{"formula": "monoclinic CaSn4O9", "sg": "C2, monoclinic", "xc": "HSE06 hybrid DFT", "ρ_calc [g/cm³]": 5.190, "average nearest-neighbor distance ⟨dNN⟩ [Å]": 1.990, "unit-cell parameter a [Å]": 7.741, "lattice parameter b [Å]": 11.50, "c lattice constant [Å]": 5.345, "β (conventional cell) [deg]": 117.6}
{"formula": "Zn2Al3GaSe4S4", "sg": "P222", "xc": "DFT (PBEsol)", "ρ_calc [g/cm³]": 3.964, "average nearest-neighbor distance ⟨dNN⟩ [Å]": 2.343, "unit-cell parameter a [Å]": 5.279, "lattice parameter b [Å]": 5.298, "c lattice constant [Å]": 10.87, "mean nearest-neighbour (NN) distance of gallium for a coordination number of 4 [Å]": 2.413}
{"formula": "orthorhombic Ca2IrRhZn4", "sg": "Amm2, orthorhombic", "xc": "r2SCAN meta-GGA", "ρ_calc [g/cm³]": 7.004, "average nearest-neighbor distance ⟨dNN⟩ [Å]": 2.633, "unit-cell parameter a [Å]": 7.067, "lattice parameter b [Å]": 4.165, "c lattice constant [Å]": 10.26, "mean nearest-neighbour (NN) distance of rhodium for a coordination number of 9 [Å]": 2.700}
{"formula": "TaTi3Rh4Cu16", "sg": "P-43m", "xc": "r2SCAN meta-GGA", "ρ_calc [g/cm³]": 9.659, "average nearest-neighbor distance ⟨dNN⟩ [Å]": 2.499, "unit-cell parameter a [Å]": 6.704, "mean nearest-neighbour (NN) distance of tantalum for a coordination number of 16 [Å]": 2.807, "mean nearest-neighbour (NN) distance of titanium for a coordination number of 16 [Å]": 2.812}
{"formula": "Pd3PtP2Te6", "sg": "P-3m1", "xc": "r2SCAN meta-GGA", "ρ_calc [g/cm³]": 7.896, "average nearest-neighbor distance ⟨dNN⟩ [Å]": 2.595, "unit-cell parameter a [Å]": 7.952, "c lattice constant [Å]": 5.153, "mean nearest-neighbour (NN) distance of palladium for a coordination number of 6 [Å]": 2.610, "mean nearest-neighbour (NN) distance of platinum for a coordination number of 6 [Å]": 2.700}
{"formula": "monoclinic YInCu2Sn2S6", "sg": "C2, monoclinic", "xc": "r2SCAN meta-GGA", "ρ_calc [g/cm³]": 4.891, "average nearest-neighbor distance ⟨dNN⟩ [Å]": 2.433, "unit-cell parameter a [Å]": 12.61, "lattice parameter b [Å]": 3.967, "c lattice constant [Å]": 10.32, "β (conventional cell) [deg]": 90.78}
{"formula": "tetragonal SnPb3F12", "sg": "P4/mmm, tetragonal", "xc": "HSE06 hybrid DFT", "ρ_calc [g/cm³]": 4.499, "average nearest-neighbor distance ⟨dNN⟩ [Å]": 2.071, "unit-cell parameter a [Å]": 6.322, "c lattice constant [Å]": 8.942, "mean nearest-neighbour (NN) distance of tin for a coordination number of 6 [Å]": 1.983, "mean nearest-neighbour (NN) distance of lead for a coordination number of 6 [Å]": 2.319}
{"formula": "monoclinic Ag4AuSn", "sg": "C2/m, monoclinic", "xc": "r2SCAN meta-GGA", "ρ_calc [g/cm³]": 11.29, "average nearest-neighbor distance ⟨dNN⟩ [Å]": 2.917, "unit-cell parameter a [Å]": 5.172, "lattice parameter b [Å]": 8.799, "c lattice constant [Å]": 5.182, "β (conventional cell) [deg]": 111.3}